Computed values

DFT-r2SCAN predicts that ZrCu4Au (space group F-43m) has an E_form of -0.29 eV/atom.
r2SCAN+U gives Ca2CoWO6 (space group R3) an E_form of -2.61 eV/atom.
r2SCAN+rVV10 gives YAg3Sc2Te6 (space group C2/m) an E_form of -0.92 eV/atom.
DFT-r2SCAN gives Rb2SrThO4 (space group P2/m) an E_form of -2.81 eV/atom.
r2SCAN+U predicts that Cs2Pu3RuO12 (space group P-1) has an E_form of -2.34 eV/atom.
DFT-r2SCAN predicts that TaNb2Au (space group P4mm) has an E_form of -0.07 eV/atom.
DFT-r2SCAN gives La8Co3Pt (space group P1) an E_form of -0.19 eV/atom.
DFT-r2SCAN predicts that CaY2Pd3 (space group P4/mmm) has an E_form of -0.83 eV/atom.
DFT-r2SCAN gives Sr3Ag3Au2 (space group Cmcm) an E_form of -0.50 eV/atom.
DFT-r2SCAN gives ScNi2Ga3 (space group P6/mmm) an E_form of -0.53 eV/atom.
DFT-r2SCAN predicts that FeNi14Rh (space group Amm2) has an E_form of 0.00 eV/atom.
DFT-r2SCAN predicts that PmTb2HoN4 (space group P2/m) has an E_form of -1.88 eV/atom.